Computed values

According to DFT-r2SCAN, HfO2 in the antipolar orthorhombic phase, space group Pbca (No. 61) (clamped to the polar phase's (101) plane at +2% biaxial strain, in its own lowest orientation) (remark: not checked against measurements) has a relative energy with respect to the ferroelectric Pca2_1 film of -7.1 meV per formula unit.

At the CCSD(T)//PBE0-D3(BJ) level, the gas-phase reaction AlBr3 + H2O → AlBr2(OH) + HBr (remark: not checked against measurements) shows a ΔH_rxn at 298 K of 14.7 kJ mol⁻¹.

At the r²SCAN on r²SCAN+rVV10 geometries level, a Cl atom (bonded to Ga; one of 3 alike) of intact adsorbed GaCl3 on Si(100)-(2×1), with one H on each dimer atom (coverage 0.85 per nm²) (remark: at best metastable, as a reacted form is lower) shows a ground-state Bader charge of Cl of -0.58 e, a Bader charge of Cl with the core hole (hole charge included) of 0.09 e, an adsorbate Bader electron gain in the core-hole state (overstates charge transfer) of 0.15 and a max–min spread in initial-state Cl 2p3/2 chemical shifts among like atoms of 0.14 eV.

According to transition-state theory on HSE06-D3(BJ)//r²SCAN+rVV10, tricarbonyl(trimethylenemethane)ruthenium adsorbed on amorphous WO3 with 4.1 × 10¹⁴ OH/cm² (model of W native oxide) (1.46 nm² cell) (remark: not checked against measurements; one patch of a glass that a learned potential made) has an Arrhenius activation energy Ea,des for desorption of the intact molecule, T = 250 °C of 0.52 eV, a log10 k_des (k_des in s⁻¹) for desorption of the intact molecule at 150 °C of 10.9, a log10 k_des (k_des in s⁻¹) for desorption of the intact molecule at 250 °C of 12.1 and a log10 k_des (k_des in s⁻¹) for desorption of the intact molecule at 350 °C of 12.9.

According to r²SCAN+rVV10//rev-vdW-DF2, an adlayer of NH2 on Si-terminated CoSi2(111) (1.12 nm² cell) (remark: not checked against measurements; the surface itself rearranges; at best metastable in rev-vdW-DF2) has an average formation energy per adsorbate at a coverage of 13.5 nm⁻², relative to gas-phase NH3 and H2 of -0.37 eV.

According to DFT-r2SCAN, an O atom (bonded to 1 In and 2 Ga at 1.85 to 2.22 Å) in amorphous InGaZnO_x (In/Ga/Zn molar ratio 1/2/1) (defect-free, quenched sample 2) (remark: such values missed their lab check; a learned potential made the glass) has a C_Q(¹⁷O) of 6.35 MHz and an EFG tensor asymmetry of 0.23.

According to rev-vdW-DF2//r²SCAN+rVV10, the reaction Cu(NMe2)* → Cu vacancy + Cu(NMe2)(g) at a top Cu atom (originally bonded to 3 I) on (110)-oriented CuI surface (1.52 nm² cell) (remark: not checked against measurements; includes a rearrangement of the surface; the vacancy's form may be peculiar to r2SCAN+rVV10) has a desorption energy of the volatile etch product of 3.53 eV.

According to ωB97X-D3(BJ), the exchange reaction InCl3(g) + Zn(C2H5)2(g) → In(C2H5)Cl2(g) + Zn(C2H5)Cl(g) has a bond length r(In–Cl) (reactant 1, reacting bond) of 2.28 Å, an In–Cl Mayer bond order in the first reactant (reacting bond) of 1.06, a first reactant's Hirshfeld charge on indium of 0.67 e, a Zn–C bond length (reacting bond, second reactant) of 1.96 Å, a Mayer's bond order for the reacting zinc-carbon bond in the second-listed reactant of 0.97 and a Hirshfeld charge at the Zn center of the second reactant of 0.48 e.

At the r²SCAN+rVV10//rev-vdW-DF2 level, the reaction Ti(N(CH3)2)2Cl2(g) + 3/2 [AlI3]2(g) + 7/2 H2(g) → TiAl(s) + 2 AlCl(g) + 2 CH3NCH2(g) + 9 HI(g) (remark: this method missed its lab check, putting depositions too far uphill) shows an electronic reaction energy ΔEr of 17.50 eV, a Gibbs free energy of reaction at 200 °C and 1 bar partial pressure of each gas of 11.82 eV, a Gibbs free energy of reaction at 300 °C and 1 bar partial pressure of each gas of 10.80 eV and a Gibbs free energy of reaction at 400 °C and 1 bar partial pressure of each gas of 9.78 eV.

According to HSE06-D3(BJ)//r²SCAN+rVV10, the reaction Zn(OiPr)2* + 2 H* (on O) → Zn vacancy holding 2 H + Zn(OiPr)2(g) at a top Zn atom (originally bonded to 3 O) on clean wurtzite ZnO(10-10) surface (1.34 nm² cell) (remark: not checked against measurements) has a desorption energy of the volatile etch product of 3.90 eV.

At the RPBE//rev-vdW-DF2 level, the reaction cyclo[CH(SiCl2)CHCHCHCH]* → cyclo[CH(SiCl)CHCHCHCH]* + Cl* on Ru/Si-terminated CsCl-type RuSi(110) (remark: not checked against measurements) shows a ΔrE for separately adsorbed species of 0.29 eV.

At the DFT-HSE06 level, interstitial W in α-Ga2O3 (R-3c) (remark: a lower state may be missing; spin-orbit coupling matters here, and is left out; less sure for a partly filled d or f shell; the host's gap may be too narrow; this method missed its lab check) shows a trap level Et − Ev (+5/+4) of 2.58 eV and a trap depth Ec − Et (+5/+4) of 2.06 eV.

According to LAK on r²SCAN geometries, a Zn atom (bonded to 4 O; 3.87 Å from the defect) at an O vacancy holding one H (charge -1; as H on metal; the missing O was bonded to 1 In, 1 Ga and 2 Zn; nearest metals Zn at 1.8 Å, In at 2.0 Å, Ga at 2.2 Å, Zn at 2.3 Å and In at 3.4 Å) in a-InGaZnO4 (cooling rate 270 K/ps) (remark: such values missed their lab check; a learned potential made the glass; it may ionize in a larger cell; metals trap two of the electrons, and in HSE06 such forms are almost never as stable as charge +1; includes a lasting rearrangement of the glass) has an electric quadrupole interaction constant C_Q(⁶⁷Zn) of 18.7 MHz.

According to LAK on r²SCAN geometries, the metal atom (of those within 4 Å) whose 1s level changes most at interstitial H (charge +1) in amorphous InGaZnO_x (In/Ga/Zn molar ratio 1/3/2) (remark: such values missed their lab check; a learned potential made the glass) has a highest gallium-71 quadrupolar coupling magnitude C_Q across 8 sites where the atom is gallium of 35.7 MHz and a 1σ spread in the absolute ⁷¹Ga quadrupole coupling constant C_Q across 8 sites where the atom is Ga of 9.7 MHz.

According to r²SCAN ΔSCF on r²SCAN+rVV10 geometries, an N atom (in C4H12N2Sn; bonded to 2 C and Sn; accepting an H bond from O) of the adsorbed product of the step O-Sn(NMe2)3* + H → O-Sn(NMe2)2* + HNMe2 (earlier: Sn(NMe2)4 binds at O-H and loses NMe2 as HNMe2) on OH-terminated α-cristobalite SiO2(101) bearing 4.9 single Si–OH groups per square nanometer (coverage 0.61 per nm²) (remark: not checked against measurements; the product may have lower forms) has a ΔEB(N 1s) vs. gas-phase Sn[N(CH3)2]4 (N bonded to 2 C and Sn) of 0.38 eV, a N 1s core-electron binding-energy shift excluding final-state relaxation, relative to N coordinated by 2 C and Sn in gas-phase Sn(NMe₂)₄ of 1.35 eV and a final-state (screening) part of the N 1s shift (relative to N bonded to 2 C and Sn in gaseous Sn(NMe2)4) of -0.97 eV.

According to RPBE ΔSCF on r²SCAN+rVV10 geometries, a surface Co atom (bonded to 9 Co, and to O of the adsorbate; 0.1 Å above the adsorbate-free surface's top heavy atom; one of 2 alike) beside intact adsorbed MeCHO on bare Co(0001) (coverage 1.19 per nm²) (remark: its calibration, in a metal, may not carry over; about the mean of a spin-split line) has a Co 2p3/2 binding energy (referenced to the Fermi level, calibrated to one measured line) of 778.15 eV.

According to transition-state theory on rev-vdW-DF2//r²SCAN+rVV10 (no better than guessing on published processes), the initial uptake of tricarbonyl(trimethylenemethane)ruthenium after the inhibitor butylphosphonic acid (100 Pa; a layer with a one-molecule gap in each cell wherever it stays) on TiN(111), with a full layer of O in the places of the next N, and H on one O in three versus amorphous SiO2 with 4.1 OH per nm² (precursor at 10 Pa) (remark: this method missed its lab check on sticking probabilities; first steps on ideal surfaces, not a film's selectivity; one patch of a glass that a learned potential made; the reference surface relaxed to a lower form; the slab has a lower form; this approach missed its lab check on selectivity; uptake on SiO2 may be too high; uptake on oxidised TiN is rough) has a log₁₀ of the uptake selectivity ratio, oxidized TiN over SiO2, at 150 °C of 3.1 and a log₁₀ of the uptake selectivity ratio, oxidized TiN over SiO2, at 250 °C of 2.3.

At the HSE06 (partly with r²SCAN force constants) + T-matrix and Boltzmann transport level, Ge on the Al site in aluminium nitride (charge +1, no free-carrier scattering, averaged over directions) (remark: the same calculation in r2SCAN missed its lab check on dopants that give free carriers; the defect's scattering is probably a little low) shows a number density of defects degrading the 300 K lattice thermal conductivity by 10% of 9.1e+18 cm⁻³ and a number density of defects degrading the 300 K lattice thermal conductivity by 50% of 1.4e+20 cm⁻³.

According to DFT-r2SCAN, an ordered alloy with B substituting for 1 of 8 Ga atoms in gallium monoarsenide (F-43m, #216) (neutral Ga7BAs8 cell of symmetry F-43m, in shear on (111) along [11-2], other stresses relaxed) has a relative change in shear-plane spacing at 42% shear strain of -1.0 %.

At the RPBE//rev-vdW-DF2 level, detachment of CH2CHCH2 from surface-bound Mo(CH2CHCH2), with both CH2CHCH2 and Mo staying adsorbed, on Mo(110) shows an activation barrier relative to the adsorbed reactant of 0.51 eV.

At the ωB97X-D3(BJ) level, gaseous Ir(Me-amd)(CO)⁺ (doublet, cation of: carbonyl(N,N'-dimethylacetamidinato)iridium) shows an E_ZPE of 3.849 eV.

At the HSE06 + Boltzmann transport with a constant mean free path level, In2Ca2SrGe (Cmcm, #63) (r2SCAN structure, axes a < b < c) (remark: not checked against measurements) shows a transverse ordinary magnetoresistance Δρ/ρ0 (three-axis mean, B × mean free path = 100 T·nm) of 0.60 %, a transverse ordinary magnetoresistance Δρ/ρ0 (three-axis mean, B × mean free path = 1000 T·nm) of 29 %, a relative resistivity change from orbital motion in a longitudinal magnetic field, averaged over three axes at Bℓ = 100 T nm of 0.36 % and a relative resistivity change from orbital motion in a longitudinal magnetic field, averaged over three axes at Bℓ = 1000 T nm of 15 %.

According to RPBE//rev-vdW-DF2, SiO adsorbed on the Rh(211) surface (remark: the same calculation in rev-vdW-DF2 missed its lab check on binding energies) has a harmonic free energy of adsorption at 10 Pa and 200 °C of -2.03 eV, a harmonic free energy of adsorption at 10 Pa and 300 °C of -1.78 eV and a harmonic free energy of adsorption at 10 Pa and 400 °C of -1.54 eV.

At the r²SCAN-D4/SMD//B3LYP-D4 level, the aqueous cleavage of the B-O bond of [B(OH)3-OSiH3]⁻ (a cluster model of borosilicate glass) by acid hydrolysis with H3O⁺ (3 further explicit waters, etchant at 1 mol/L, dissociative path) (remark: this method missed its lab check) shows a Gibbs free energy of the reactant complex relative to the separated reactants at 25 °C of -25.9 kJ mol⁻¹, a Gibbs energy of the first transition state relative to the separated reactants (B-O breaks, 25 °C) of -1.5 kJ/mol, a G_rel of the intermediate (bond cleaved without replacement, T = 25 °C, isolated reactants as zero) of -40.9 kJ mol⁻¹, a Gibbs free energy of TS2 (B–O bond formation) relative to the separated reactants at 25 °C of -6.1 kJ mol⁻¹ and a ΔG(separated reactants → product complex) at 25 °C of -12.4 kJ mol⁻¹.

According to r²SCAN with spin–orbit coupling, AgPd2Ca2 (Immm, #71) (r2SCAN structure, axes a < b < c) has a ballistic-limit conductance per cross-sectional area, current crossing the (111) plane of 0.456 ×10¹⁵ S/m².

At the harmonic transition-state theory on r²SCAN+rVV10//rev-vdW-DF2 level, CHC* → C2* + H* on Al/Sc-terminated Al3Sc(111) (remark: the same calculation in rev-vdW-DF2 missed its lab check on barriers; the surface itself rearranges) shows a decadic logarithm of the forward rate coefficient in s⁻¹ at 200 °C of 3.7, a decadic logarithm of the forward rate coefficient in s⁻¹ at 300 °C of 5.4, a decadic logarithm of the forward rate coefficient in s⁻¹ at 400 °C of 6.5 and a log₁₀(k_−1/s⁻¹), reverse step, per site with θ = 1 for each reacting adsorbate, T = 300 °C of 2.8.

At the PBEsol on r²SCAN geometries level, Cd on Nb's site at the top of the slip by 1/2[1-11] on (110) in Nb (Im-3m) (remark: not checked against measurements) shows a segregation energy at the site closest to the fault plane (negative = bound) of 0.057 eV.

At the scalar-relativistic r²SCAN level, a pair of neutral Mg and Sr atoms in vacuum (lowest electronic state found) shows an energy gap between the two lowest electronic configurations found at 0.3 Å of 0.97 eV, an energy gap between the two lowest electronic configurations found at 0.35 Å of 0.99 eV, an energy gap between the two lowest electronic configurations found at 0.6 Å of 0.49 eV, an energy gap between the two lowest electronic configurations found at 0.7 Å of 0.31 eV, an energy gap between the two lowest electronic configurations found at 0.8 Å of 0.59 eV and an energy gap between the two lowest electronic configurations found at 0.9 Å of 0.56 eV.

At the RPBE//rev-vdW-DF2 level, the reaction Co(iPr-dad)2* → Co(CH3CH(CH3)NCHCNCH(CH3)CH3)(iPr-dad)* + H* on Co/Si-terminated CoSi(100) precovered with 20.5 Co per nm² (1.56 nm² cell, iPr-dad: 1,4-diisopropyl-1,4-diazabutadiene) (remark: a structure isn't fully relaxed; may include the slab's own magnetism; it binds differently on the clean surface) shows a change in apparent activation energy relative to the clean surface, both measured from the gas phase of -0.05 eV.

At the r²SCAN-D4/SMD//B3LYP-D4 with no outer waters level, the aqueous conversion of [HfCl3(H2O)5]⁺ (dodecahedral, singlet) to [HfCl3(H2O)4]⁺ (pentagonal bipyramidal, singlet) (balanced by liquid water) (remark: not checked against measurements) shows a change in standard Gibbs free energy at 25 °C of -16.7 kJ mol⁻¹.

According to DFT-r2SCAN, Rh self-diffusion along the coincidence interface of Rh(111) with Ti(0001) (matched at 16:13 surface cells, rotated by 13.9°, Ti strained by 1.6% and 1.6%) (remark: this method missed its lab check; an idealized interface; metastable, as the host can rebuild around the defect; the defect probably lies lower away from the interface) has a formation energy of the Rh self-interstitial atom (SIA) of 0.63 eV.

At the RPBE//rev-vdW-DF2 level, the formation of Ta(HF)(NH)* from Ta(NH2)F* on the N-terminated (10-11) facet of ε-phase TaN (remark: this method puts whole depositions too far uphill) shows a ΔrE for separately adsorbed species of 2.20 eV.